Calculated properties

Al3Sc (space group Pm-3m), Si on Sc's site at the antiphase boundary on (111), with a shift of 1/2[1-10] by r2SCAN (VASP) → relaxation volume Ω_rel in the bulk-like region distant from the fault -1.4 Å^3
β-Si3N4 (space group P63/m), oxygen atom occupying a nitrogen lattice site adjacent to a vacancy on the nitrogen sublattice, in the lowest form on its migration path by DFT (PBEsol) (remark: a rival form or path lies close; the pair may not be bound; not checked against measurements) → relaxation volume ΔV_rel of the +2 charge state, Fermi energy at the valence band edge -2.3 Å^3, charge-state +2 relaxation volume, Fermi level pinned to the conduction band edge 2.0 Å^3